Simulation summary

Formula & System & Theory & Total outer-water charge (IAO) [e] \\
\hline
[MoCl3(H2O)3] in water & octahedral, spin multiplicity 4 & ωB97M-V/SMD//B3LYP-D4 with 12 explicit outer waters & 0.29 \\